First-principles data

Task: estimate the PET-OMAD-S+D3(BJ) (machine-learned potential) result for monoclinic Bi₄SSe₇ [Cm, monoclinic].
Answer: Γ-point frequency of the computational cell's topmost phonon branch 265.7 cm⁻¹ and mixing enthalpy with respect to C2/m BiSe₂ and C2/m BiS₂ 2.692 meV/atom